Calculated properties

rev-vdW-DF2 gives the band of the bend of OH bonded to Si (mixed with the motion of the slab's own bonds; the higher in wavenumber of 2 such; one mode per cell) at the reacting site before the step O-H* + SiPh(OMe)3 → O-SiPh(OMe)2* + MeOH on a-SiO2 (4.1 OH/nm²) (1.5 nm² cell) (remark: such values missed their lab check in r2SCAN+rVV10; one small patch, and a learned potential made the glass; less sure, as it couples to atoms that were held) a vibrational frequency in the harmonic approximation of 852 cm⁻¹.